Simulation summary

formula  space group  system  functional  remark  result  experiment
L12 Fe3Ga  Pm-3m  +1.5% [001] uniaxial strain  DFT (PBEsol)  doubtful  electronic DOS in a window of about ±0.2 eV centered on the Fermi energy 0.451 states/eV per atom; spin polarization near EF -28.49 %  -
face-centered cubic gold  -  -  DFT (PBE)  -  electronic DOS in a window of about ±0.2 eV centered on the Fermi energy 0.294 states/eV per atom; Fermi-surface average of vF 13.23 10⁵ m/s; isotropic shear modulus μ (Hill approximation) 19.27 GPa; isotropic Young's modulus in the Voigt–Reuss–Hill (VRH) scheme 55.24 GPa; C11 153.6 GPa; C12 131.3 GPa  shear modulus 28 GPa (hard), Young's modulus 78 GPa (fcc), C11 186 GPa (fcc), C12 162.98 GPa (single crystal, 296.5 K)
TiTaRuCo5  Pmm2  (100)-plane biaxial strain: +1%  DFT (PBEsol)  -  electronic DOS in a window of about ±0.2 eV centered on the Fermi energy 1.155 states/eV per atom; strain energy per atom 2.508 meV/atom; mean in-plane stress σ∥ (positive = tensile) 3.561 GPa  -
Fe3Rh  R-3m  -  DFT (LDA)  -  electronic DOS in a window of about ±0.2 eV centered on the Fermi energy 1.089 states/eV per atom; Fermi-surface average of vF 3.405 10⁵ m/s; spin polarization near EF -3.89 %; maximum site-projected spin moment 2.410 μ_B  -